ordered Ga₀.₂Al₀.₈P₀.₂As₀.₈ [Cm, #8], (0 1 0) surface plane, slab thickness = 8.0 Å
functional: PBEsol
electron affinity: 4.28 eV

intermetallic TiNiAl₂ [P4/mmm, #123], (1 1 0) surface plane, slab thickness = 6.0 Å
functional: PBEsol
work function: 4.40 eV

hafnium tantalum antimonide HfTa₄Sb₄ [I4/m, #87]
functional: LDA
density of states within about 0.4 eV of the Fermi level: 0.488 states/eV per atom

CaSn2O4 [Imma], Sb substituting for Sn (6-fold site), 1 in 8
functional: PBEsol
theoretical widest gap near the Fermi level: 0.817 eV
theoretical gap between filled and empty levels: 0.000 eV

Pd2In [Pnma], (010) surface, 4.2 Å film
functional: r2SCAN+SOC
remark: doubtful: the cells may differ in a second way, such as a distortion that only some of them made, so their differences needn't come from the stated change
density of states within about 0.2 eV of the Fermi level: 0.454 states/eV per atom

intermetallic Mg₂Pt₃Al [Cmmm, #65], Li_{Mg} center (site 3 of 3), 1 in every 12 substituted
functional: BEEF-vdW
substitution energy: 0.19 eV

calcium cobalt manganese oxide Ca₃CoMnO₆ [R-3c, #167]
functional: r2SCAN+rVV10
largest spin moment on one atom: 2.642 μB

Y3Cu2Al [P4/mmm]
functional: OFR2
density of states within about 0.2 eV of the Fermi level: 0.607 states/eV per atom